Computed values

We ran MACE-MPA-0 (machine-learned potential) on InPd2Sr (#166) and found that its lowest ω_opt(Γ) (< 0 if imaginary) is 69.77 cm⁻¹.

We ran HISS on SrPt3In2 (P6/mmm) and found that its lowest ω_opt(Γ) (< 0 if imaginary) is -51.26 cm⁻¹.

We ran HSE06+D3(BJ) on Hg2Te2Se3S (#8) (+1.5% biaxial (001) strain at constant perpendicular cell length) and found that its lowest ω_opt(Γ) (< 0 if imaginary) is -78.73 cm⁻¹.

We ran DFT-LDA on H4SnN2F2 (C2/m) and found that its lowest ω_opt(Γ) (< 0 if imaginary) is 105.0 cm⁻¹.

When ZrAlNaO4 (#82) is calculated with r2SCAN meta-GGA, the lowest ω_opt(Γ) (< 0 if imaginary) is 134.8 cm⁻¹.

We ran DFT-LDA on TlY2CsSe4 (#187) and found that its lowest ω_opt(Γ) (< 0 if imaginary) is 40.75 cm⁻¹.

When CaCo2SiSn (#107) is calculated with HSE06 hybrid DFT, the lowest ω_opt(Γ) (< 0 if imaginary) is 159.5 cm⁻¹.

When In4NP3 (#160) is calculated with r2SCAN meta-GGA, the lowest ω_opt(Γ) (< 0 if imaginary) is 42.57 cm⁻¹.

We ran r2SCAN meta-GGA on fergusonite lanthanum niobate (+2.4% biaxial (001) strain at constant perpendicular cell length) and found that its lowest ω_opt(Γ) (< 0 if imaginary) is 91.97 cm⁻¹, its direction-averaged optical dielectric constant is 4.271 and its isotropically averaged refractive index n(λ → ∞) is 2.067. When unstrained LaNbO4 (C2/c) is measured, the refractive index is 2.087 (at 589 nm, least principal value).

When WLiRbO4 (#82) (uniaxial [001] strain of -3.6%) is calculated with PET-OMAD-S (machine-learned potential), the lowest ω_opt(Γ) (< 0 if imaginary) is 80.45 cm⁻¹.

When HfPdCuSn2 (I-4m2) is calculated with PET-OMat-S (machine-learned potential), the lowest ω_opt(Γ) (< 0 if imaginary) is 47.46 cm⁻¹.

When In4BPSb4 (#160) is calculated with PET-OMAD-S (machine-learned potential), the lowest ω_opt(Γ) (< 0 if imaginary) is 23.69 cm⁻¹.

When Pt5In (P-62m) is calculated with PET-OMat-S (machine-learned potential), the lowest ω_opt(Γ) (< 0 if imaginary) is 44.26 cm⁻¹.

When Sr3CaBr8 (I4/mmm) (+3% uniaxial strain along [001]) is calculated with r2SCAN meta-GGA, the lowest ω_opt(Γ) (< 0 if imaginary) is -31.54 cm⁻¹.

We ran PET-OMat-S (machine-learned potential) on Ir4CaSrGe4 (#65) and found that its lowest ω_opt(Γ) (< 0 if imaginary) is 69.95 cm⁻¹.

When TaVCu6Zn4 (I4/mmm) is calculated with DFT (PBEsol), the lowest ω_opt(Γ) (< 0 if imaginary) is 86.23 cm⁻¹.

When CuBa2O2F (#166) ((0001)-plane biaxial strain: -1%) is calculated with r2SCAN+D3(BJ)-ATM, the lowest ω_opt(Γ) (< 0 if imaginary) is 49.23 cm⁻¹, the direction-averaged optical dielectric constant is 3.523, the isotropically averaged refractive index n(λ → ∞) is 1.877 and the double refraction (ne − no) is -0.139.

When Ba2N2H (C2/c) is calculated with DFT (PBEsol), the lowest ω_opt(Γ) (< 0 if imaginary) is 65.10 cm⁻¹.

We ran HISS on RaS2 (#15) ((001)-plane biaxial strain: +1.6%) and found that its lowest ω_opt(Γ) (< 0 if imaginary) is 52.61 cm⁻¹.

We ran SOGGA on CoPd3 (P4/mmm) (+2% biaxial strain in the (001) plane, other dimensions held) and found that its lowest ω_opt(Γ) (< 0 if imaginary) is 111.8 cm⁻¹.

We ran rVV10 on thallium(I) fluoride (TlF) (#129) (at p = 1 GPa) and found that its lowest ω_opt(Γ) (< 0 if imaginary) is 40.21 cm⁻¹.

We ran DFT (PBEsol) on Al2Co3Ge2 (#71) and found that its lowest ω_opt(Γ) (< 0 if imaginary) is 110.8 cm⁻¹.

We ran r2SCAN meta-GGA on SnSi5C6 (#156) ((0001)-plane biaxial strain: -1.6%) and found that its lowest ω_opt(Γ) (< 0 if imaginary) is 96.74 cm⁻¹, its lattice thermal conductivity at room temperature, averaged over x, y and z is 179.8 W m⁻¹ K⁻¹, its phonon thermal conductivity perpendicular to the c-axis at room temperature is 234.2 W m⁻¹ K⁻¹ and its κl,avg (300 K, no isotope scattering) is 226.3 W m⁻¹ K⁻¹.

We ran PET-OMat-S (machine-learned potential) on AgScY2 (#99) and found that its lowest ω_opt(Γ) (< 0 if imaginary) is 83.64 cm⁻¹.